Q: What does PBEsol on HSE06 geometries give for a Pt-for-Si substitution (Pt<sub>Si</sub>) in 4H-SiC (4H polytype, charge +1, spin 1/2, on the hexagonal site of Si, about Cs symmetry, nucleus: Si with 4 C at 1.86 to 1.88 Å, 3.15 Å from the atom with the most spin) (remark: the isotropic part lacks core polarization)?
A: The isotropic hyperfine constant a(²⁹Si) is 5.59 MHz and the axial component b of the ²⁹Si hyperfine tensor (A∥ = a + 2b) is -1.11 MHz.